MgRh3In2 [P-3m1]
functional: DFT (PBEsol)
formation energy: -0.52 eV per atom

chalcopyrite ZnGeAs2 [I-42d]
functional: MACE-MPA-0 (machine-learned potential)
formation energy: -0.17 eV per atom
lab value: formation enthalpy = -73.2 kJ/mol